Computed values

cubic Ni in Fm-3m, cubic, Ga–vacancy pair (V_Ni–Ga_Ni), in the lowest form on its migration path by RPBE => on-site magnetic moment of the solute -0.1 μ_B, defect-induced magnetic moment change ΔM -2.7 μ_B